Calculated properties

reaction Ir(C2H4)(Cp)* → Ir(C2H4)* + (Cp)* on Ir(111)
functional: optB88-vdW//rev-vdW-DF2
remark: the same calculation in rev-vdW-DF2 missed its lab check; an adsorbate's ring lies on the surface, and has nearly left its metal
intrinsic activation energy of the surface step, from the adsorbed reactant: 0.35 eV